Simulation summary

- triclinic Au5Ag2In6Sb2 in P1, Ge-on-In substitution (site 4 of 6), 1 in 12: r²SCAN+SOC (remark: doubtful: it includes the strain energy of another functional's geometry) substitution energy 0.91 eV
- VMo2 in Cmcm, (110) surface, 12.0 Å film: DFT-LDA density of states within about 0.2 eV of the Fermi level 0.894 states/eV per atom
- orthorhombic Ru2Rh2Co in Immm: DFT (PBEsol) lattice constant a 2.639 Å, lattice constant b 3.695 Å, lattice constant c 13.14 Å, density 12.10 g/cm³, mean distance to the nearest neighbour 2.532 Å, mean distance from Rh to its 12 nearest neighbours 2.656 Å
- Ba2Sr4Bi3O2 in I4/mmm, (100) surface, 7.6 Å film: DFT (PBEsol) surface energy 0.63 J/m²